{"compound": "orthorhombic EuNiSi2", "space_group": "Cmcm, #63", "system": "(001) face, 6.0 Å thick film", "method": "HSE06", "remark": "not the ground state", "WF [eV]": 3.97}